DFT results

At the HSE06 hybrid DFT level, Ru_In in bixbyite indium oxide [Ia-3, #206] (charge +1, spin 1, on the In site with 6 O at a mean 2.18 Å, about Ci symmetry, nucleus: In with 6 O at 2.12 to 2.30 Å, 3.34 Å from the atom with the most spin, mean of 2 alike) (remark: the isotropic part lacks core polarization) shows an A_iso(¹¹⁵In) of 70.3 MHz and a ¹¹⁵In anisotropic HF coupling A_aniso (A∥ = A_iso + 2A_aniso) of 3.16 MHz.